Computed values

compound; space group; system; method; remark; result
Ga_Ir defect 3.5 Å beneath the Si-terminated (011) surface of IrSi; -; b < a < c setting; rev-vdW-DF2; a whole plane shifted sideways, so it may depend on the slab's size; "signed vertical distance of Ga above the clean slab's top atoms -3.28 angstrom; displacement Δr of Ga from its nominal lattice site 0.24 angstrom; distance from the gallium atom to its nearest silicon neighbor 2.51 angstrom; distance from the gallium atom to its nearest iridium neighbor 2.64 angstrom; net charge on gallium (Bader partitioning) 0.52 e; maximum host-atom displacement 0.41 angstrom"
NH2/NH-terminated amorphous Si3N4 (4.3 NH2/nm², 4.3 NH/nm²); -; "RuO4 adsorbed on a full inhibitor layer of acetylacetone (enol) (bound by Hacac + NH2* → C5H7O2* + NH3; 3.4 per nm²), 1.16 nm² supercell"; HSE06-D3(BJ)//r2SCAN+rVV10; "not checked against measurements; one patch of a glass that a learned potential made; the slab has a lower form"; energy of molecular adsorption, with negative values meaning bound -0.40 eV
Sb diffusion along the Σ5 (310)[001] symmetric tilt grain boundary in fcc Cu; -; -; RPBE; the same calculation in r2SCAN missed its lab check; "diffusion activation energy along [001], including any defect formation 1.18 eV; diffusion activation energy along [1-30], including any defect formation 1.27 eV"
the gas-phase dissociative ionization e⁻ + CF4 → CF3 + F⁺ + 2 e⁻; -; -; ωB97M-V//ωB97X-D3(BJ); -; E_th (thermochemical, 0 K) 23.03 eV
wurtzite AlN with Gd on 8.33% of the cation sites; -; (0001) film at +2% biaxial strain, one quasi-random Al44Gd4N48 cell; r2SCAN+rVV10; this method missed its lab check; "ε_∞ perpendicular to c 4.57; out-of-plane optical dielectric constant (parallel to c) 4.70"
orthorhombic LaRe2Si2; Imma; structure optimized with r2SCAN, axes chosen so that c > b > a; DFT-HSE06; -; specific Sharvin conductance, (111) plane 0.269 ×10¹⁵ S/m²
cubic MgO; Fm-3m; phosphorus replacing magnesium; DFT-HSE06; this charge state isn't settled; "shortest P–O bond length, q = +3 1.75 angstrom; P dopant offset from the lattice site at q = +3 0.00 angstrom; shortest P–O bond length, q = +1 1.71 angstrom; P dopant offset from the lattice site at q = +1 0.34 angstrom"
gaseous ScI2(OH); -; name: hydroxodiiodoscandium; PBE0-D3(BJ)//ωB97X-D3(BJ); "not checked against measurements; probably a little low, as the bonds to iodine come out too short"; "EA_v 1.31 eV; VDE of the anion 1.73 eV"